DFT results

* alpha-BeI2 (Ibam): r2SCAN and r2SCAN+rVV10 highest polar LO phonon frequency 480 cm⁻¹
* CaTa2O3(PO4)2 (C2/c): r2SCAN highest polar LO phonon frequency 1214 cm⁻¹
* Fe1 Li1 O6 Se2 (I-42d): r2SCAN+U and HSE06 highest polar LO phonon frequency 851 cm⁻¹
* Ba2 Cr1 Nb1 O6 (Fm-3m): r2SCAN+U and HSE06 highest polar LO phonon frequency 706 cm⁻¹
* F6 Sr1 Zn2 (C2/m): r2SCAN highest polar LO phonon frequency 487 cm⁻¹
* In1 O14 P4 Sb1 (Pna21): r2SCAN highest polar LO phonon frequency 1301 cm⁻¹
* N2 S3 Sc4 (C2/m): r2SCAN highest polar LO phonon frequency 795 cm⁻¹
* KCu3Te2 (C2/m): r2SCAN highest polar LO phonon frequency 214 cm⁻¹